DFT results

In4Al4P3As5 (Cm), neutral In vacancy (site 4 of 4), 32-atom cell, from the pure elements
functional: PET-OMat-S (machine-learned potential)
E_f: 3.5 eV

Sn4S6SeTe (R3m), neutral Te interstitial, 24-atom cell, from the pure elements
functional: PET-MAD-S 1.6 (machine-learned potential)
E_f: 1.7 eV

cubic Ni₃Bi₂Se₂ (I2₁3), point defect V(Ni) (q = 0), 28-site supercell, all Δμ = 0 relative to the elemental phases
functional: DFT (r2SCAN)
E_f: 0.3 eV

ScFe2Al4 (I4/mmm), neutral Sc-on-Al antisite, 28-atom cell, from the pure elements
functional: hybrid DFT (HSE06)
remark: doubtful: it includes the strain energy of another functional's geometry
E_f: 1.0 eV

trigonal Nb₂VCN₂ (P3m1), point defect Vac(V) (q = 0) (next to 3 C and 3 N), 48-site supercell, all Δμ = 0 relative to the elemental phases
functional: hybrid DFT (HSE06)
remark: doubtful: it includes the strain energy of another functional's geometry
E_f: 4.2 eV

rhombohedral CdZn₃SnO₆ (R3m), point defect Sn(Zn) (q = 0) (site 2 of 3), 33-site supercell, all Δμ = 0 relative to the elemental phases
functional: r2SCAN+D3(BJ)
E_f: -0.2 eV

tetragonal MgRh₂Si (P4/mmm), point defect Rh(Si) (q = 0), 32-site supercell, all Δμ = 0 relative to the elemental phases
functional: DFT (LDA)
remark: doubtful: it includes the strain energy of another functional's geometry
E_f: 2.5 eV

tetragonal Mn₂FeGaC (P4/mmm), point defect V(Fe) (q = 0), 30-site supercell, all Δμ = 0 relative to the elemental phases
functional: DFT (r2SCAN)
E_f: 0.9 eV

monoclinic CuSn₂GaO₄ (C2/m), point defect V(Cu) (q = 0), 32-site supercell, all Δμ = 0 relative to the elemental phases
functional: r2SCAN+D3(BJ)-ATM
E_f: 1.0 eV

orthorhombic ZrRuAl (Cmcm), point defect Ru(Al) (q = 0), 36-site supercell, all Δμ = 0 relative to the elemental phases
functional: DFT (PBEsol)
E_f: 1.6 eV

CaSn2S5 (Pmmn), neutral S vacancy (4-fold site), 32-atom cell, from the pure elements
functional: r2SCAN+D3(BJ)
E_f: 2.1 eV

ZrNi4P2 (P42/mnm), neutral Zr vacancy, 28-atom cell, from the pure elements
functional: DFT (PBEsol)
E_f: 3.9 eV